{"formula": "hexagonal NbSi2", "sg": "P6_222, no. 180", "case": "one added atom of germanium, on a Si site, having kicked out the Si atom", "xc": "DFT (r2SCAN)", "magnetic moment of Ge [μB]": 0, "relaxation volume [Å³]": 19.8, "shortest Ge-Si distance [Å]": 2.48, "shortest Ge-Nb distance [Å]": 2.61}
{"formula": "hexagonal V2AlC", "sg": "P6_3/mmc, no. 194", "case": "Ge(i) migration", "xc": "DFT (r2SCAN)", "magnetic moment of Ge (at the transition state) [μB]": 0, "relaxation volume (at the transition state) [Å³]": 15.9, "shortest Ge-Al distance (at the transition state) [Å]": 2.28, "shortest Ge-V distance (at the transition state) [Å]": 2.49}